Computed values

InS in F-43m, at 1.5 GPa by LDA -> density of states within about 0.2 eV of the Fermi energy 0.606 states/eV per atom, average band velocity magnitude at EF 4.482 10⁵ m/s
dry ice (carbon dioxide) by BEEF-vdW -> enthalpy of formation -1.4 eV/atom
ZrRh2Ga in Fm-3m, no. 225 by PBEsol+SOC -> density of states within about 0.2 eV of the Fermi energy 0.811 states/eV per atom
V3MoC4 in Imma, no. 74 by MACE-MPA-0 (machine-learned potential) -> cell volume per atom 9 A^3/atom
lithium niobate-type zinc metagermanate by TASK -> me* 0.29 m_0
U2W in I4/mmm, no. 139 by HSE06 -> calculated energy band gap 0.0 eV
Fe2Co3MnNi2 in Cmmm, no. 65 by LDA (remark: not the ground state; doubtful; without LO-TO splitting) -> maximum zone-center phonon frequency (no LO-TO splitting) 304 cm^-1
Mn2AgAl3 in P4/mmm, no. 123, -1.5% uniaxial deformation along [001] by PBEsol -> E(ε) − E(0) 0.445 meV atom⁻¹, stress along the uniaxial loading direction (positive for tension) -0.729 GPa